DFT results

| compound | symmetry | case | method | result |
|---|---|---|---|---|
| CsRbNa2TiTe4 | P2 | - | v2-sregTM | hole effective mass (harmonic mean over directions) 0.971 m_0 |
| NiRe2O8 | P-3m1 | - | HSE06 | magnetic moment 0.18 μB per atom |
| Sr3Y2O6 | I4/mmm | on the lattice of Sr3Sc2O6 | HISS+SOC | calculated energy band gap 5.22 eV |
| LiMnO2 | P2/c, no. 13 | - | MACE-MPA-0 (machine-learned potential) | maximum phonon frequency at Γ (simulation cell) 568.0 cm-1 |